Computed values

Q: What does rev-vdW-DF2 with spin-orbit coupling give for a bilayer of GaSe-type In2SSe (Se-In-In-S from the bottom) on InSe in AbbA CaaC stacking (sites lettered from the bottom, anions in capitals, strained to a common lattice) (remark: not checked against measurements)?
A: The VB maximum position w.r.t. the vacuum above the slab (at 0.19 of the Γ→K segment) is -6.089 eV, the layer 1 contribution to the VBM (layers counted from the bottom) is 49 %, the layer 2 contribution to the VBM (layers counted from the bottom) is 51 %, the CBM energy at the Γ point referenced to the top-surface vacuum level is -5.106 eV, the fraction of the CBM probability density in layer 1 from the bottom is 42 % and the fraction of the CBM probability density in layer 2 from the bottom is 58 %.

Q: What does HSE06 on r2SCAN+rVV10 geometries give for an SnS-type monolayer of GeS (relaxed from a polar start) (remark: not checked against measurements)?
A: The Γ-point valence band edge referenced to the upper vacuum level is -5.551 eV and the conduction band edge Ec at 0.78 of the Γ–Y distance from the zone center, relative to the vacuum level on the upper side is -3.148 eV.

Task: estimate the HSE06 on r2SCAN+rVV10 geometries result for Ga2S3 (monolayer, structure type α-In2Se3) (relaxed from a polar start, fourfold metal below and sixfold above) (remark: not checked against measurements).
Answer: valence band edge position EV relative to E_vac above the slab (at 0.31 of the path from Γ to M) -7.505 eV and CBM energy at the M point referenced to the top-surface vacuum level -4.750 eV

Task: estimate the r2SCAN+rVV10 result for the WSSe/WSSe bilayer (AbA BcB, bottom layer S-W-Se, top layer Se-W-S, both read upward) (sites lettered from the bottom, anions in capitals) (remark: not checked against measurements).
Answer: Γ-point valence band edge referenced to the upper vacuum level -5.859 eV, layer 1 contribution to the VBM (layers counted from the bottom) 45 %, layer 2 contribution to the VBM (layers counted from the bottom) 55 %, conduction band edge Ec at 0.55 of the Γ–K distance from the zone center, relative to the vacuum level on the upper side -4.251 eV, fraction of the CBM probability density in layer 1 from the bottom 57 % and fraction of the CBM probability density in layer 2 from the bottom 43 %

Q: What does optB86b-vdW give for the WSe2 monolayer supported on a polar α-In2Se3-like Ga2Se3 monolayer (2×2 on √3×√3 cells, rotated by 30°, the polar layer strained to fit, the polar layer's dipole towards WSe2, which lies on its fourfold side) (remark: not checked against measurements)?
A: The vacuum-aligned VBM (upper-side vacuum) is -5.071 eV and the E_CBM − E_vac (top side) is -4.009 eV.

Q: What does optB86b-vdW give for antiparallel bilayer SnS2 with AbC AcB stacking (sites lettered from the bottom, anions in capitals) (remark: not checked against measurements)?
A: The vacuum-aligned VBM (upper-side vacuum) is -6.849 eV and the E_CBM − E_vac (top side) is -5.478 eV.

Q: What does r2SCAN+rVV10 give for an AbA-BcB-AbA-stacked WSe2/MoSe2/WSe2 heterotrilayer (sites lettered from the bottom, anions in capitals, strained to a common lattice) (remark: not checked against measurements)?
A: The Γ-point valence band edge referenced to the upper vacuum level is -5.166 eV, the layer 1 contribution to the VBM (layers counted from the bottom) is 23 %, the layer 2 contribution to the VBM (layers counted from the bottom) is 54 %, the layer 3 contribution to the VBM (layers counted from the bottom) is 23 %, the K-valley conduction band edge Ec relative to the vacuum level on the upper side is -3.932 eV and the fraction of the CBM probability density in layer 1 from the bottom is 0.00 %.

Q: What does rev-vdW-DF2 give for an antiparallel-stacked heterobilayer of CdBr2 atop InSe with the stacking sequence AbbA CbA (sites lettered from the bottom, anions in capitals, strained to a common lattice) (remark: not checked against measurements)?
A: The vacuum-aligned VBM (upper-side vacuum) is -6.075 eV and the E_CBM − E_vac (top side) is -4.662 eV.

Q: What does LDA give for a 5-layer stack of MoS2 in AbA BcB CaC BcB CaC stacking (sites lettered from the bottom, anions in capitals) (remark: not checked against measurements)?
A: The vacuum-aligned VBM (upper-side vacuum) is -5.460 eV and the E_CBM − E_vac (top side) is -4.659 eV.

Q: What does rev-vdW-DF2 give for a pair of identically oriented InSe monolayers stacked as AbbA BccB (under a vertical pressure of 1 GPa, sites lettered from the bottom, anions in capitals) (remark: not checked against measurements)?
A: The vacuum-aligned VBM (upper-side vacuum) is -5.781 eV and the E_CBM − E_vac (top side) is -4.894 eV.

Q: What does LDA give for monolayer PtS2 on monolayer GaS in antiparallel AbbA BaC stacking (sites lettered from the bottom, anions in capitals, strained to a common lattice) (remark: not checked against measurements)?
A: The vacuum-aligned VBM (upper-side vacuum) is -6.142 eV and the E_CBM − E_vac (top side) is -4.747 eV.

Task: estimate the optB86b-vdW result for WSe2 (4 ML, layer sequence AbA BcB CbC AcA) (sites lettered from the bottom, anions in capitals) (remark: not checked against measurements).
Answer: vacuum-aligned VBM (upper-side vacuum) -5.027 eV and E_CBM − E_vac (top side) -3.915 eV

Q: What does HSE06 on r2SCAN+rVV10 geometries give for a 5-layer stack of WS2 in AbA CaC BcB AbA BaB stacking (sites lettered from the bottom, anions in capitals) (remark: not checked against measurements)?
A: The Γ-point valence band edge referenced to the upper vacuum level is -5.456 eV, the layer 1 contribution to the VBM (layers counted from the bottom) is 14 %, the layer 2 contribution to the VBM (layers counted from the bottom) is 41 %, the layer 3 contribution to the VBM (layers counted from the bottom) is 32 %, the layer 4 contribution to the VBM (layers counted from the bottom) is 12 % and the layer 5 contribution to the VBM (layers counted from the bottom) is 2 %.

Q: What does PBEsol with spin-orbit coupling give for In2S3 (monolayer, structure type α-In2Se3) (at +1% biaxial strain, relaxed from a polar start, fourfold metal below and sixfold above) (remark: not checked against measurements)?
A: The valence band edge position EV relative to E_vac above the slab (at 0.33 of the path from Γ to M) is -7.062 eV and the CBM energy at the Γ point referenced to the top-surface vacuum level is -5.925 eV.

Q: What does r2SCAN+rVV10 give for an α-In2Se3/α-In2Se3 bilayer (top layer fourfold side up, bottom layer fourfold side down, stacking AbBcA BaCcB) (at -1% biaxial strain, sites lettered from the bottom, anions in capitals) (remark: not checked against measurements; a layer's own planes slip at some shifts, so it may keep its form only by symmetry)?
A: The valence band edge position EV relative to E_vac above the slab (at 0.30 of the path from Γ to M) is -5.212 eV, the layer 1 contribution to the VBM (layers counted from the bottom) is 56 %, the layer 2 contribution to the VBM (layers counted from the bottom) is 44 %, the CBM energy at the Γ point referenced to the top-surface vacuum level is -4.162 eV, the fraction of the CBM probability density in layer 1 from the bottom is 49 % and the fraction of the CBM probability density in layer 2 from the bottom is 51 %.

Q: What does r2SCAN+rVV10 give for an AbA-BcB-stacked parallel H-MoTe2 bilayer (under a vertical pressure of 2 GPa, sites lettered from the bottom, anions in capitals) (remark: not checked against measurements)?
A: The Γ-point valence band edge referenced to the upper vacuum level is -4.909 eV, the layer 1 contribution to the VBM (layers counted from the bottom) is 47 %, the layer 2 contribution to the VBM (layers counted from the bottom) is 53 %, the K-valley conduction band edge Ec relative to the vacuum level on the upper side is -3.999 eV, the fraction of the CBM probability density in layer 1 from the bottom is 100 % and the fraction of the CBM probability density in layer 2 from the bottom is 0.00 %.

Q: What does r2SCAN+rVV10 give for a two-dimensional GeSe monolayer with the SnS-type lattice (at -1% biaxial strain, relaxed from a polar start) (remark: not checked against measurements)?
A: The valence band maximum relative to the vacuum above (at 0.78 of the way from Γ to X) is -4.820 eV and the conduction band edge Ec at 0.77 of the Γ–Y distance from the zone center, relative to the vacuum level on the upper side is -3.415 eV.

Task: estimate the rev-vdW-DF2 with spin-orbit coupling result for monolayer InSe supported on a monolayer of polar α-phase In2Se3 (1×1 on 1×1 cells, the polar layer strained to fit, the polar layer's dipole towards InSe, which lies on its fourfold side) (remark: not checked against measurements).
Answer: Γ-point valence band edge referenced to the upper vacuum level -5.230 eV, layer 1 contribution to the VBM (layers counted from the bottom) 100 %, layer 2 contribution to the VBM (layers counted from the bottom) 0.00 %, CBM energy at the Γ point referenced to the top-surface vacuum level -4.859 eV, fraction of the CBM probability density in layer 1 from the bottom 40 % and fraction of the CBM probability density in layer 2 from the bottom 60 %

Task: estimate the rev-vdW-DF2 result for a GaSe-like AlS monolayer supported by a monolayer of polar α-phase In2Se3 (2×2 on √3×√3 cells, rotated by 30°, the polar layer strained to fit, the polar layer's dipole towards GaSe-type AlS, which lies on its fourfold side) (remark: not checked against measurements).
Answer: vacuum-aligned VBM (upper-side vacuum) -5.362 eV and E_CBM − E_vac (top side) -4.613 eV

Q: What does r2SCAN+rVV10 give for a stack of MoS2, WS2 and WS2 (bottom to top) in AbA BcB CbC stacking (sites lettered from the bottom, anions in capitals, strained to a common lattice) (remark: not checked against measurements)?
A: The Γ-point valence band edge referenced to the upper vacuum level is -5.434 eV, the layer 1 contribution to the VBM (layers counted from the bottom) is 13 %, the layer 2 contribution to the VBM (layers counted from the bottom) is 61 %, the layer 3 contribution to the VBM (layers counted from the bottom) is 26 %, the K-valley conduction band edge Ec relative to the vacuum level on the upper side is -4.413 eV and the fraction of the CBM probability density in layer 1 from the bottom is 100 %.

Q: What does rev-vdW-DF2 give for antiparallel bilayer PtS2 with AbC AcB stacking (under a vertical pressure of 8 GPa, sites lettered from the bottom, anions in capitals) (remark: not checked against measurements)?
A: The vacuum-aligned VBM (upper-side vacuum) is -5.641 eV and the E_CBM − E_vac (top side) is -4.857 eV.

Task: estimate the optB86b-vdW result for a bilayer of WSSe (Se-W-S from the bottom) on MoSSe (S-Mo-Se from the bottom) in AbA BcB stacking (sites lettered from the bottom, anions in capitals, strained to a common lattice) (remark: not checked against measurements).
Answer: vacuum-aligned VBM (upper-side vacuum) -5.918 eV and E_CBM − E_vac (top side) -4.597 eV

Task: estimate the r2SCAN+rVV10 result for a parallel bilayer of PtSe2 on SnS2 in AbC AbC stacking (sites lettered from the bottom, anions in capitals, strained to a common lattice) (remark: not checked against measurements).
Answer: VB maximum position w.r.t. the vacuum above the slab (at 0.10 of the Γ→K segment) -5.939 eV, layer 1 contribution to the VBM (layers counted from the bottom) 0.00 %, layer 2 contribution to the VBM (layers counted from the bottom) 100 %, CBM energy at the M point referenced to the top-surface vacuum level -5.265 eV, fraction of the CBM probability density in layer 1 from the bottom 95 % and fraction of the CBM probability density in layer 2 from the bottom 5 %

Q: What does r2SCAN+rVV10 give for the GaSe monolayer supported on a polar α-In2Se3-like Ga2Se3 monolayer (1×1 on 1×1 cells, the polar layer strained to fit, the polar layer's dipole towards GaSe, which lies on its fourfold side) (remark: not checked against measurements)?
A: The valence band edge position EV relative to E_vac above the slab (at 0.28 of the path from Γ to M) is -5.030 eV, the layer 1 contribution to the VBM (layers counted from the bottom) is 100 %, the layer 2 contribution to the VBM (layers counted from the bottom) is 0.00 %, the CBM energy at the Γ point referenced to the top-surface vacuum level is -3.707 eV, the fraction of the CBM probability density in layer 1 from the bottom is 44 % and the fraction of the CBM probability density in layer 2 from the bottom is 56 %.

Task: estimate the rev-vdW-DF2 result for an antiparallel bilayer of WSi2N4 on MoSi2N4 in AbBcBbA BaAcAaB stacking (sites lettered from the bottom, anions in capitals, strained to a common lattice) (remark: not checked against measurements).
Answer: vacuum-aligned VBM (upper-side vacuum) -5.354 eV and E_CBM − E_vac (top side) -3.842 eV

Task: estimate the r2SCAN+rVV10 result for monolayer HfSe2 on a polar monolayer of α-In2Se3-type Ga2Se3 (1×1 on 1×1 cells, the polar layer strained to fit, the polar layer's dipole away from HfSe2, which lies on its sixfold side) (remark: not checked against measurements).
Answer: Γ-point valence band edge referenced to the upper vacuum level -5.915 eV, layer 1 contribution to the VBM (layers counted from the bottom) 0.00 %, layer 2 contribution to the VBM (layers counted from the bottom) 100 %, CBM energy at the M point referenced to the top-surface vacuum level -5.038 eV, fraction of the CBM probability density in layer 1 from the bottom 20 % and fraction of the CBM probability density in layer 2 from the bottom 80 %

Q: What does rev-vdW-DF2 give for an AbbA CaB-stacked parallel ZrS2-on-GaSe heterobilayer (sites lettered from the bottom, anions in capitals, strained to a common lattice) (remark: not checked against measurements)?
A: The vacuum-aligned VBM (upper-side vacuum) is -5.992 eV and the E_CBM − E_vac (top side) is -5.421 eV.

Q: What does HSE06 on r2SCAN+rVV10 geometries give for a 3-layer stack of BN in Ab Ba Ab stacking (sites lettered from the bottom, anions in capitals) (remark: not checked against measurements)?
A: The VB maximum position w.r.t. the vacuum above the slab (at 0.93 of the Γ→K segment) is -6.614 eV, the layer 1 contribution to the VBM (layers counted from the bottom) is 28 %, the layer 2 contribution to the VBM (layers counted from the bottom) is 44 %, the layer 3 contribution to the VBM (layers counted from the bottom) is 28 %, the CBM energy at the M point referenced to the top-surface vacuum level is -0.942 eV and the fraction of the CBM probability density in layer 1 from the bottom is 23 %.

Q: What does LDA give for an AbbA CaB-stacked parallel PtSe2-on-GaSe heterobilayer (sites lettered from the bottom, anions in capitals, strained to a common lattice) (remark: not checked against measurements)?
A: The vacuum-aligned VBM (upper-side vacuum) is -5.520 eV and the E_CBM − E_vac (top side) is -4.489 eV.

Task: estimate the r²SCAN result for Ga2Se3 (monolayer, structure type α-In2Se3) (at +1% biaxial strain, relaxed from a polar start, fourfold metal below and sixfold above) (remark: not checked against measurements; another form is lower than the polar one).
Answer: vacuum-aligned VBM (upper-side vacuum) -6.443 eV and E_CBM − E_vac (top side) -5.084 eV

Task: estimate the r2SCAN+rVV10 result for antiparallel bilayer PtSe2 with AbC AcB stacking (under a vertical pressure of 2 GPa, sites lettered from the bottom, anions in capitals) (remark: not checked against measurements).
Answer: VB maximum position w.r.t. the vacuum above the slab (at 0.21 of the Γ→K segment) -5.217 eV, layer 1 contribution to the VBM (layers counted from the bottom) 53 %, layer 2 contribution to the VBM (layers counted from the bottom) 47 %, CBM with respect to the top-surface vacuum level (at 0.50 of the distance from Γ to M) -4.541 eV, fraction of the CBM probability density in layer 1 from the bottom 46 % and fraction of the CBM probability density in layer 2 from the bottom 54 %

Task: estimate the rev-vdW-DF2 result for a bilayer of H-MoSTe (S-Mo-Te from the bottom) on WSe2 in AbA CaC stacking (sites lettered from the bottom, anions in capitals, strained to a common lattice) (remark: not checked against measurements).
Answer: vacuum-aligned VBM (upper-side vacuum) -3.827 eV and E_CBM − E_vac (top side) -3.525 eV